Compound  Space group  System  Functional  Density of states within about 0.4 eV of the Fermi level [states/eV per atom]
AlAuTi  I4mm, no. 107  -  OFR2  0.595
SnCu₂Au₂  P4/mbm, no. 127  -  optB88-vdW  0.270
TiZrAs₂Te₂  Imm2, no. 44  neutral As on the Ti site (As_Ti), 30-atom cell  DFT (LDA)  0.347
discandium carbide  P-3m1, no. 164  Au-on-Sc substitution (Au_Sc), 1 in 18  v2-sregTM  0.708